Simulation summary

Task: estimate the r²SCAN result for an O atom (bonded to 4 In at 2.06 to 2.58 Å) in a-InGaZnO (In:Ga:Zn = 10:1:1) (quenched sample no. 5, free of defects) (remark: such values missed their lab check; a learned potential made the glass).
Answer: ¹⁷O quadrupolar coupling constant C_Q -1.32 MHz and electric-field-gradient (EFG) asymmetry η 0.34

Task: estimate the RPBE ΔSCF on r2SCAN+rVV10 geometries result for an N atom (bonded to 3 C, and to Co of the surface) of intact adsorbed NMe3 on pristine Co(0001) (surface coverage 1.19 nm⁻²) (remark: its lab check passed, but had no case like this).
Answer: N 1s binding energy (referenced to the Fermi level, calibrated to one measured line) 400.02 eV

Q: What does RPBE//rev-vdW-DF2 give for the dissociation of adsorbed CO₂ into adsorbed CO and O on O-precovered Rh(211) (7.5 O atoms per nm²) (slab area 1.07 × 10⁻¹⁴ cm² per cell) (remark: not checked against measurements)?
A: The reaction energy at infinite separation of the adsorbed species is 0.89 eV.

Q: What does ωB97M-V//r2SCAN+rVV10 give for the reaction Pb* + NH3(g) → Pb(NH3)* at a top Pb atom (originally bonded to 7 F) on β-PbF2(111) (1.35 nm² cell) (remark: not checked against measurements)?
A: The ΔE of ligand uptake is -0.53 eV.

Q: What does HSE06 at r2SCAN's lattice give for the complex formed by S replacing P and H in an interstitial position (S_P–Hᵢ) in zinc-blende InP (F-43m) (charge 0, C3v symmetry, local vibrational mode: the 2nd highest of 4 found about its light atoms, a bend or wag of H across its bond to In, 2-fold degenerate) (remark: the structure may be metastable in r2SCAN)?
A: The ω_harm (64-site cell, 1 k-point) is 734 cm⁻¹.

Task: estimate the harmonic transition-state theory on RPBE//rev-vdW-DF2 result for the decomposition of surface-bound CH₃CH₂I to surface-bound C₂H₅ and I on Ru(0001) with 5.9 coadsorbed CH₃ per nm² (slab area 1.02 × 10⁻¹⁴ cm² per cell) (remark: any barrier to entering the layer is left out).
Answer: log10 of the reactive sticking probability at 300 °C, assuming no blocking by the layer -4.8

Task: estimate the r2SCAN with HSE06 band edges result for Ru replacing Si (RuSi) in zircon (O₄SiZr).
Answer: zero-phonon energy for electron capture at a centre of charge +1 3.80 eV, reorganization energy for electron capture by the q = +1 defect 0.83 eV, average phonon energy for electron capture in charge state +1 77 meV, lower limit of the Huang-Rhys parameter for electron capture at q = +1 10.7, classical electron capture barrier for charge state +1 2.69 eV and spectral width of the emission at room temperature (e⁻ capture, initial q = +1) 0.62 eV

Task: estimate the HSE06 on r2SCAN geometries result for Ge on As's site at the Ga core of the 30° Shockley partial in GaAs (F-43m) (Burgers vector 1/6⟨112⟩, line along ⟨110⟩, glide plane (111), core structure: glide set, with its core atoms paired along the line, one defect per 16.0 Å of line) (remark: not checked against measurements).
Answer: stable q (core site, E_F − E_V = E_g/2) 1 e and ground-state charge of the defect in bulk material away from the dislocation, E_F at the middle of the band gap -1 e

Task: estimate the r²SCAN result for Zn-substituted Si₃Ge (P-4m2, 6.25% of Ge atoms replaced, dopant density 7.5×10²⁰ cm⁻³) (ordered alloy phase, periodic dopants in the neutral charge state, undoped r2SCAN lattice vectors, spin-orbit effects omitted) (remark: not checked against measurements).
Answer: ΔE_VBM (doped minus undoped, host cores aligned) 0.253 eV, Bloch character retained by the valence band edge 85 %, projection of the VBM state onto Zn 6.8 %, doping-induced conduction band edge shift (aligned at the host cores) 0.102 eV, spectral weight retained by the conduction band edge 96 % and Zn character of the CBM 1.7 %

Task: estimate the DD-PBE0 on r2SCAN geometries result for interstitially incorporated Ni in amorphous ZrSiO₄ (q = +2, midgap Fermi level, mean over the most stable site in each supercell) (remark: not checked against measurements; a learned potential made the glass).
Answer: solution energy referenced to the isolated Ni atom -4.42 eV

Task: estimate the rev-vdW-DF2 result for an ordered monolayer of the carboxylic acid C8H8O2 (R-COOH → RCOO* + H*, R = benzyl, H* on a surface anion) on clean (-111) surface of monoclinic HfO₂ (remark: this kind of calculation missed its lab check).
Answer: most favorable packing density by energy per molecule (2.29 or 4.58) 2.29 molecules/nm²

Q: What does PBE0-D3(BJ)//ωB97X-D3(BJ) give for the Al(CH₃)₂Cl···SiHCl reactant complex on the gas-phase insertion pathway to Al(SiHClCH₃)(CH₃)Cl (S = 0) (remark: not checked against measurements)?
A: The enthalpy minus the summed enthalpies of the isolated reactants, all at 298 K is -114.1 kJ/mol.

Task: estimate the HSE06 on r2SCAN geometries result for a Zn atom (bonded to 4 O and 1 H; to 5 O without the defect; 2.11 Å from the defect) at an O vacancy with one H 2.5 Å away (charge -1; as H on metal; the missing O was bonded to 2 In, 1 Ga and 1 Zn; the metals nearest to the vacant site are In at 1.8 Å, In at 1.9 Å, Ga at 2.3 Å, Zn at 2.5 Å and Zn at 3.7 Å) in a-InGaZnO (In:Ga:Zn = 1:3:2) (remark: such values missed their lab check; a learned potential made the glass; metals trap two of the electrons, and in HSE06 such forms are almost never as stable as charge +1).
Answer: electric quadrupole interaction constant C_Q(⁶⁷Zn) 12.1 MHz

Task: estimate the r2SCAN+rVV10 result for a Pca2_1 Hf₀.₅Zr₀.₅O₂(111) ferroelectric capacitor with Ir(111) electrodes under short-circuit boundary conditions (6 cation planes thick, ordered alloy, fcc Ir strained to fit the film, abrupt single-domain model, polarization counted from cubic fluorite, with 1/2 O removed for each outermost cation at its top interface) (remark: not checked against measurements; such voltages were far off in lab checks, mostly with the wrong sign).
Answer: top-minus-bottom electron barrier asymmetry at D = 0, expressed as a voltage -0.19 V

Q: What does RPBE on rescaled r2SCAN geometries give for O bound to the Mo vacancy in CMo₂ (Pbcn) (O coordinated by 5 Mo and 2 C, vacancy formation energy included, O referenced to O₂ gas and removed Mo to elemental Mo) (remark: not checked against measurements; a lower form may have been missed)?
A: The solution energy without ZPE correction is 1.45 eV and the solution energy E_sol with r²SCAN ZPE is 1.49 eV.

Task: estimate the RPBE//rev-vdW-DF2 result for HCOOH* dissociation into HCO* and OH* on Mo(110) with 1.7 preadsorbed (CH₃)₃CN per nm² (slab area 1.75 × 10⁻¹⁴ cm² per cell).
Answer: activation energy from the adsorbed reactant 0.30 eV and E_a of the reverse step, with the products adsorbed apart as the reference 1.76 eV

Task: estimate the r2SCAN+rVV10 result for MoO₂Cl₂* on rutile GeO₂(110) fluorinated with 5.6 on-top and 5.6 bridging F per nm² (molecular adsorption, coverage 0.93 nm⁻²) (remark: at best metastable, as a reacted form is lower in r2SCAN+rVV10).
Answer: substrate deformation energy E_def,sub 0.01 eV, ΔE_def of the adsorbate 0.03 eV, adsorbate-surface interaction energy E_int at the adsorbed geometry -0.54 eV, nonlocal dispersion contribution to the adsorption energy -0.31 eV, ΔE_ZPE on adsorption 0.02 eV and maximum adsorbate vibrational wavenumber (harmonic approximation) 1034 cm⁻¹

Q: What does r²SCAN give for P in an interstitial position (Pᵢ) in SiTi (Pnma) (energetically preferred site, P with 4 Ti and 4 Si neighbors) (remark: rough, from a coarse k-mesh)?
A: The V_rel is 16.7 Å3.

Q: What does r2SCAN+rVV10 give for a surface O atom (bonded to H and 2 Zn; accepting an H bond from O; 0.2 Å above the adsorbate-free surface's top heavy atom) beside the adsorbed product of the step O-H* + In(NMe2)3 → O-In(NMe2)2* + HNMe2 on hydroxylated wurtzite ZnO(0001) surface with 5.6 OH per nm² in bridge sites (surface coverage 0.92 nm⁻²) (remark: the slab has an unscreened polarization field; the product may have lower forms)?
A: The internuclear distance of the oxygen-hydrogen bond is 0.96 Å, the internuclear distance of the oxygen-zinc bond is 2.07 Å and the H···A distance as acceptor A in O–H···A is 1.95 Å.

Q: What does DD-PBE0 on HSE06 geometries give for Cl on O's site next to F on O's site in α-Al2O3 (R-3c) (charge -1, spin 1/2, about C1 symmetry, nucleus: F with 3 Al at 1.80 to 2.03 Å and 1 O at 2.06 Å, part of the defect, 1.8 Å from the atom with the most spin) (remark: this charge is never the stable one)?
A: The ¹⁹F isotropic hyperfine interaction A_iso is 9.99 MHz, the anisotropic hf coupling A_aniso of ¹⁹F (A∥ = A_iso + 2A_aniso) is 56.9 MHz and the Voronoi atomic spin population ρ is 0.048 electrons.

Q: What does HISS give for F_O in amorphous In-Ga oxide (In:Ga = 1:1) (at an O position whose bonds measured 1.88 and 1.90 Å to Ga and 2.18 Å to In before the defect was introduced) (remark: a learned potential made the glass; not checked against measurements; one site in one model; one of its charges may have a lower form; a lower form exists; may include the glass's own relaxation; it settled at another place or with other bonds)?
A: The E_c − ε(−1/+1) is -0.79 eV.

Q: What does HSE06 on r2SCAN geometries give for the 102 O atoms in amorphous Ga-Zn oxide (Ga:Zn = 5:1) (defect-free, quenched sample 4) (remark: such values missed their lab check; a learned potential made the glass)?
A: The mean absolute ¹⁷O NQCC (C_Q) over all O nuclei is 4.93 MHz, the average absolute nuclear quadrupole coupling constant (C_Q) of ¹⁷O for the 86 sites with 3-fold metal coordination is 5.26 MHz and the average absolute nuclear quadrupole coupling constant (C_Q) of ¹⁷O for the 15 sites with 4-fold metal coordination is 3.05 MHz.

Q: What does GGA-PBEsol give for Os (P6₃/mmc) (stretched along [10-10], otherwise unconstrained)?
A: The true stress at 1% tensile strain is 6.66 GPa, the true stress at 2.5% tensile strain is 15.7 GPa, the true stress at 5% tensile strain is 28.5 GPa, the true stress at 7.5% tensile strain is 38.6 GPa, the true stress at 10% tensile strain is 46.2 GPa and the true stress at 12.5% tensile strain is 51.2 GPa.

Task: estimate the rev-vdW-DF2//r2SCAN+rVV10 result for the etch step (*NH)(*O)SiF2 + H2O(g) → (*NH)SiF2(OH) + *OH (H2O breaking the Si-O back bond; once the site has reacted with 1 HF) on non-crystalline Si₂N₂O with functional groups at areal densities of 1.7 nm⁻² (NH₂), 3.4 nm⁻² (OH) and 3.4 nm⁻² (NH) (at the Si whose 1.62 Å bond ruptures, initially bound to F at 1.58 and 1.60 Å, O at 1.62 Å and N at 1.68 Å, lateral cell area 1.18 nm²) (remark: r2SCAN+rVV10 missed its lab check on barriers; a higher saddle may lie on the way; its edge-sharing tetrahedra may be unusually reactive; one patch of a glass that a learned potential made; one site of one small amorphous model; the surface is metastable, as it has a lower form).
Answer: activation energy E_a with respect to the adsorbed reactant state 1.70 eV